Computed values

1. RuSeTe [Pmn21], (100) surface, 7.9 Å film: RPBE electron affinity 4.48 eV